Calculated properties

a Si dangling bond back-bonded to three N atoms near the interface of Si3N4 on the polar faces of Al0.25Ga0.75N (5.1 Å into the amorphous Si3N4 from interface 2, the N face, (000-1), of Al0.25Ga0.75N against Si3N4, total charge 0, reaction: among the atoms of Si-H + NH3, a step that breaks Si-H, Si-H and N-H and forms Si-H, Si-H and H-N) was studied in DFT-HSE06 (remark: one path at one site in one model; not checked against measurements), where its relative energy of the initial configuration (zero: neutral passivated defect alone + gaseous NH3) equals 0.69 eV and its final-state energy relative to the isolated neutral passivated site and gas-phase NH3 equals 0.69 eV.